First-principles data

[transition-state theory on r2SCAN+rVV10] amorphous Si3N4 with 4.3 F and 4.3 NH per nm², reaction Mo(CO)6 → Mo(CO)5* + CO, 1.16 nm² cell, gas at 10 Pa (remark: this method missed its lab check on sticking probabilities; its edge-sharing tetrahedra may be unusually reactive; one patch of a glass that a learned potential made; the slab has a lower form): log10(r_net / s⁻¹) per site at 150 °C, competing reactions neglected = -9.6, log10(r_net / s⁻¹) per site at 250 °C, competing reactions neglected = -7.7, log10(r_net / s⁻¹) per site at 350 °C, competing reactions neglected = -6.4, log10(r_net / s⁻¹) per site at 450 °C, competing reactions neglected = -5.5
[transition-state theory on rev-vdW-DF2//r2SCAN+rVV10] SiOCH, modeled as methylated amorphous SiO₂ with 2.8 Si-CH₃ and 1.4 OH per nm², reaction O-[C3H9Si]* + HfCl4 → O-HfCl3* + [C3H9Si]Cl at a full inhibitor layer of (dimethylamino)trimethylsilane (bound by SiMe3(NMe2) + H* → SiC3H9* + C2H7N; 0.7 per nm²), lateral cell area 1.45 nm², under 10 Pa of gas (remark: not checked against measurements; one patch of a glass that a learned potential made; the slab may have a lower form; with estimated vibrations): log10(r_net / s⁻¹) per site at 150 °C, competing reactions neglected = -12.1, log10(r_net / s⁻¹) per site at 250 °C, competing reactions neglected = -9.8, log10(r_net / s⁻¹) per site at 350 °C, competing reactions neglected = -8.2